At the r2SCAN meta-GGA level, interstitial H in amorphous Ga-Zn oxide (Ga:Zn = 2:1) (charge -1, with H bonded to Zn at 1.66 Å, Ga at 1.69 Å, and 2.60 Å from the nearest O) (remark: a learned potential made the glass; this method's wavenumbers just missed their lab check) shows a highest harmonic vibrational frequency of H of 1599 cm⁻¹ and a Bader net charge on hydrogen of -0.43 e.